DFT results

RbTc2O3F3 (Fdd2)
functional: r2SCAN+rVV10
largest atomic moment: 1.23 μB
magnetisation: 0.00 T
lead of parallel spins over the best other order: -282 meV per magnetic atom